Calculated properties

Task: estimate the optB88-vdW//rev-vdW-DF2 result for dissociation of adsorbed SiCl$_4$ into SiCl$_3$* and Cl* on Si-terminated MoSi$_2$(112) (tetragonal phase) bearing 1.8 C$_6$H$_6$ per nm² (slab area 1.65 × 10⁻¹⁴ cm² per cell) (remark: the same calculation in rev-vdW-DF2 missed its lab check on clean surfaces' barriers).
Answer: activation energy (E$_a$) relative to the adsorbed reactant state 0.66 eV and transition-state energy referenced to the vapor-phase reactant -0.06 eV

Task: estimate the r2SCAN+rVV10//rev-vdW-DF2 result for the reaction TaBr5* → TaBr4* + Br* on Si-terminated TaSi2(10-12) precovered with 6.5 Br per nm² (1.53 nm² cell) (remark: the same calculation in rev-vdW-DF2 missed its lab check on clean surfaces' barriers; only an estimate, as no saddle converged).
Answer: activation energy (E$_a$) relative to the adsorbed reactant state 1.55 eV and transition-state energy referenced to the vapor-phase reactant 1.01 eV

Q: What does rev-vdW-DF2 give for CH$_3$CH(ads) → CH$_3$(ads) + CH(ads) on Al/Cu-terminated θ CuAl$_2$(101) (remark: this method missed its lab check; the surface itself rearranges)?
A: The activation energy (E$_a$) relative to the adsorbed reactant state is 1.61 eV.

Q: What does optB88-vdW//rev-vdW-DF2 give for CH$_3$OH(ads) → CH$_2$OH(ads) + H(ads) on Mo(321) at a (CH$_3$)$_3$CN precoverage of 3.0 nm⁻² (slab area 1.67 × 10⁻¹⁴ cm² per cell) (remark: the same calculation in rev-vdW-DF2 missed its lab check on clean surfaces' barriers; the layer has a lower arrangement that the search missed; the layer rearranges into a higher form than its reference, and a lower one may exist; the search may have missed a lower arrangement of the layer)?
A: The activation energy (E$_a$) relative to the adsorbed reactant state is 0.95 eV and the transition-state energy relative to the separately adsorbed products is 1.65 eV.

Q: What does r2SCAN+rVV10//rev-vdW-DF2 give for the surface reaction SiHF$_2$_ads → SiF$_2$_ads + H_ads on single-crystal Pt(111) (remark: the same calculation in rev-vdW-DF2 missed its lab check; the saddle is mainly another motion than the bond's breaking)?
A: The activation energy (E$_a$) relative to the adsorbed reactant state is 0.05 eV.

Q: What does rev-vdW-DF2 give for the reaction Ti(N(CH3)2)2Cl* → Ti(N(CH3)2)Cl* + N(CH3)2* on Si/Ti-terminated Ti5Si3(0001) (remark: this method missed its lab check; the program warned about an electronic state)?
A: The activation energy (E$_a$) relative to the adsorbed reactant state is 0.56 eV.

Q: What does RPBE//rev-vdW-DF2 give for Ta(NH$_3$)I$_5$(ads) → TaI$_5$(ads) + NH$_3$(ads) on ε-TaN(10$\bar{1}$1) (N termination) (remark: the path may rise further; only an estimate, as no saddle converged; a reactant or product has no intact minimum; further bonds break past the saddle; the top lies below the separated reactants or products)?
A: The activation energy (E$_a$) relative to the adsorbed reactant state is -0.02 eV.

Q: What does rev-vdW-DF2 give for the surface reaction Al(C$_2$H$_5$)Cl_ads → AlCl_ads + C$_2$H$_5$_ads at the Al/Ru-terminated (110) surface of RuAl (remark: this method missed its lab check; an earlier saddle may be higher)?
A: The activation energy (E$_a$) relative to the adsorbed reactant state is 0.25 eV.

Task: estimate the RPBE//rev-vdW-DF2 result for CO* elimination from Rh(acac)(CO)$_2$* to Rh(acac)(CO)* on Rh(211) precovered by 7.9 O per nm² (1.78 nm² cell, acac: acetylacetonate) (remark: the surface itself rearranges; the reactant is unbound in this method, so this means little).
Answer: activation energy (E$_a$) relative to the adsorbed reactant state 2.09 eV

Q: What does RPBE//rev-vdW-DF2 give for the elementary step cyclo[C(CH$_3$)(SiI)CHCHCHCH]* → MeCp* + SiI* on ScSi(010) with mixed Sc/Si termination (cell axes ordered c < a < b) (remark: the path may rise further; the barrier may be far too high, as the path may not begin at the reactant's lowest pose; only an estimate, as no saddle converged; further bonds break past the saddle)?
A: The activation energy (E$_a$) relative to the adsorbed reactant state is 0.83 eV.

Q: What does RPBE//rev-vdW-DF2 give for Al(C5H5)Cl2* → AlCl2* + C5H5* over Al/Ir-terminated IrAl(110) (remark: an adsorbate's ring lies on the surface, and has nearly left its metal)?
A: The activation energy (E$_a$) relative to the adsorbed reactant state is 0.81 eV.

Q: What does RPBE//rev-vdW-DF2 give for dissociation of adsorbed NbF$_5$ into NbF$_4$* and F* on Si-terminated NbSi$_2$(10$\bar{1}$2) bearing 6.5 CH$_3$ per nm² (slab area 1.53 × 10⁻¹⁴ cm² per cell) (remark: the surface itself rearranges; an adsorbed state may be short-lived; the layer rearranges into a higher form than its reference, and a lower one may exist; may include a further rebuilding of the surface; only an estimate, as no saddle converged; the reactant is unbound in this method, so this means little)?
A: The activation energy (E$_a$) relative to the adsorbed reactant state is 2.33 eV.

Task: estimate the RPBE//rev-vdW-DF2 result for N$_2$H$_4$* dissociation to NH$_2$NH* and H* on the Ir(111) surface with 1.2 preadsorbed EtCp ligands per nm² (slab area 1.61 × 10⁻¹⁴ cm² per cell).
Answer: activation energy (E$_a$) relative to the adsorbed reactant state 0.93 eV and transition-state energy relative to the separately adsorbed products 0.75 eV

Task: estimate the RPBE//rev-vdW-DF2 result for SiCl$_3$I_ads → SiCl$_2$I_ads + Cl_ads on silicon-terminated Mo$_5$Si$_3$(110) (remark: DFT didn't follow the whole path; the reactant is unbound in this method, so this means little).
Answer: activation energy (E$_a$) relative to the adsorbed reactant state 0.28 eV

Q: What does RPBE//rev-vdW-DF2 give for the reaction Al(N(CH3)2)(C2H5)2* → Al(N(CH3)2)(C2H5)* + C2H5* on Al-terminated D023-ZrAl3(110)?
A: The activation energy (E$_a$) relative to the adsorbed reactant state is 0.08 eV and the transition-state energy referenced to the vapor-phase reactant is -0.54 eV.

Q: What does r2SCAN+rVV10//rev-vdW-DF2 give for the elementary step SiHCl$_3$* → SiHCl$_2$* + Cl* on Si-terminated WSi$_2$(112) (tetragonal phase) at an initial Cl* coverage of 8.0 nm⁻² (slab area 1.24 × 10⁻¹⁴ cm² per cell) (remark: the same calculation in rev-vdW-DF2 missed its lab check on clean surfaces' barriers; the surface itself rearranges; the layer rearranges into a lower form than its reference; the layer has a lower arrangement that the search missed; counts from the reactant's rearranged layer; the top may be too high, as its layer is in a higher form than the reactant's; may include a further rebuilding of the surface)?
A: The activation energy (E$_a$) relative to the adsorbed reactant state is 3.99 eV.

Q: What does rev-vdW-DF2 give for the reaction Al(dmap)Cl* → Al(dmap)* + Cl* on Al-terminated Ni2Al3(10-11) (dmap: 1-dimethylamino-2-propoxide) (remark: this method missed its lab check; an earlier saddle may be higher)?
A: The activation energy (E$_a$) relative to the adsorbed reactant state is 0.39 eV.

Task: estimate the rev-vdW-DF2 result for the reaction NiCp2* → Ni(Cp)* + (Cp)* on Ni/Si-terminated NiSi(111) precovered with 5.2 Cl per nm² (slab area 1.54 × 10⁻¹⁴ cm² per cell) (remark: this method missed its lab check on clean surfaces' barriers; the layer rearranges into a higher form than its reference, and a lower one may exist; the search may have missed a lower arrangement of the layer; DFT didn't follow the whole path).
Answer: activation energy (E$_a$) relative to the adsorbed reactant state 1.50 eV

Q: What does RPBE//rev-vdW-DF2 give for bond cleavage in SiH$_3$Cl* yielding SiH$_3$* and Cl* on the Co/Si-terminated (100) facet of CoSi decorated with Si adatoms at 13.7 nm⁻² (slab area 1.17 × 10⁻¹⁴ cm² per cell) (remark: the reactant is unbound in this method, so this means little)?
A: The activation energy (E$_a$) relative to the adsorbed reactant state is 0.77 eV.

Task: estimate the rev-vdW-DF2 result for the reaction Ni(acac)* → Ni* + acac* on Si-terminated NiSi2(111) (acac: acetylacetonate) (remark: this method missed its lab check).
Answer: activation energy (E$_a$) relative to the adsorbed reactant state 0.26 eV

Q: What does RPBE//rev-vdW-DF2 give for the reaction SiH(CH3)3* → Si(CH3)3* + H* on Ni(111) (remark: the path may rise further; it probably has a faster way to split; only an estimate, as no saddle converged; the reactant is unbound in this method, so this means little)?
A: The activation energy (E$_a$) relative to the adsorbed reactant state is 0.44 eV.

Q: What does r2SCAN+rVV10//rev-vdW-DF2 give for the reaction AlCpI* → AlI* + (Cp)* on Al/Cu-terminated η2-CuAl(001) (axes b < c < a) (remark: the same calculation in rev-vdW-DF2 missed its lab check; an adsorbate has partly split; the saddle has no imaginary mode on a rigid slab)?
A: The activation energy (E$_a$) relative to the adsorbed reactant state is 0.48 eV.

Q: What does RPBE//rev-vdW-DF2 give for the elementary step H$_2$O* → OH* + H* at the Hf/N-terminated (100) surface of HfN?
A: The activation energy (E$_a$) relative to the adsorbed reactant state is 0.40 eV and the transition-state energy referenced to the vapor-phase reactant is 0.04 eV.

Q: What does RPBE//rev-vdW-DF2 give for the surface reaction Co(CO)$_3$(NO)_ads → Co(CO)$_3$_ads + NO_ads at the Co/Si-terminated (110) surface of CoSi$_2$ (remark: a bond is so stretched that an adsorbate may be little more than its pieces; a ligand is bound by another atom than usual; the saddle has no imaginary mode on a rigid slab; it probably has a faster way to split; the top lies below the separated reactants or products)?
A: The activation energy (E$_a$) relative to the adsorbed reactant state is -0.07 eV.

Task: estimate the rev-vdW-DF2 result for the reaction RhCl(CO)2* → RhCl(CO)* + CO* on Al/Rh-terminated RhAl(110) precovered with 5.9 CH3 per nm² (1.01 nm² cell) (remark: this method missed its lab check on clean surfaces' barriers; it may split as it lands).
Answer: activation energy (E$_a$) relative to the adsorbed reactant state 0.30 eV

Q: What does rev-vdW-DF2 give for loss of CH$_3$ from adsorbed Ti(CH$_3$)Cl$_3$, giving TiCl$_3$* and CH$_3$*, on Al-terminated Al$_3$Ti(110) already carrying 7.1 CH$_3$ per nm² (slab area 1.4 × 10⁻¹⁴ cm² per cell) (remark: this method missed its lab check on clean surfaces' barriers; an adsorbed state may be short-lived; the layer has a lower arrangement that the search missed; the saddle has no imaginary mode on a rigid slab; the program warned about an electronic state; the search may have missed a lower arrangement of the layer; the layer is metastable; a lower path may have been missed)?
A: The activation energy (E$_a$) relative to the adsorbed reactant state is 1.37 eV.

Q: What does optB88-vdW//rev-vdW-DF2 give for the reaction CH2CCH* → CH2* + CHC* on Al-terminated NiAl(100) (remark: the same calculation in rev-vdW-DF2 missed its lab check)?
A: The activation energy (E$_a$) relative to the adsorbed reactant state is 1.86 eV.

Task: estimate the rev-vdW-DF2 result for the reaction Si$_2$H$_6$* → 2 SiH$_3$* on Si-terminated Mo$_3$Si(110) precovered with 8.9 Si per nm² (slab area 1.35 × 10⁻¹⁴ cm² per cell) (remark: this method missed its lab check on clean surfaces' barriers).
Answer: activation energy (E$_a$) relative to the adsorbed reactant state 0.76 eV, transition-state energy relative to the separately adsorbed products 1.89 eV and transition-state energy referenced to the vapor-phase reactant 0.30 eV

Task: estimate the optB88-vdW//rev-vdW-DF2 result for the reaction TiBr4* → TiBr3* + Br* on Si-terminated C54-TiSi2(111) precovered with 5.9 I per nm² (1.36 nm² cell) (remark: the same calculation in rev-vdW-DF2 missed its lab check on clean surfaces' barriers; the layer has a lower arrangement that the search missed; the layer rearranges into a higher form than its reference, and a lower one may exist; only an estimate, as no saddle converged).
Answer: activation energy (E$_a$) relative to the adsorbed reactant state 0.31 eV

Q: What does optB88-vdW//rev-vdW-DF2 give for the reaction Sc(Me-amd)Cp2* → Sc(CH3NC(CH3)NCH2)Cp2* + H* on Al/Sc-terminated Al3Sc(111) precovered with 6.9 H per nm² (2.03 nm² cell, Me-amd: N,N'-dimethylacetamidinate) (remark: the same calculation in rev-vdW-DF2 missed its lab check on clean surfaces' barriers; the search may have missed a lower arrangement of the layer)?
A: The activation energy (E$_a$) relative to the adsorbed reactant state is 1.36 eV, the transition-state energy referenced to the vapor-phase reactant is 0.27 eV and the ΔE$_{TS}$ relative to the clean surface (gas-phase reference for both) is 0.37 eV.

Task: estimate the r2SCAN+rVV10//rev-vdW-DF2 result for the reaction Ru(Me-amd)2(CO)2* → Ru(CH3NC(CH3)NCH2)(Me-amd)(CO)2* + H* on Ru(0001) precovered with 5.7 CO per nm² (1.59 nm² cell, Me-amd: N,N'-dimethylacetamidinate) (remark: the same calculation in rev-vdW-DF2 missed its lab check on clean surfaces' barriers).
Answer: activation energy (E$_a$) relative to the adsorbed reactant state 0.64 eV and transition-state energy referenced to the vapor-phase reactant -4.62 eV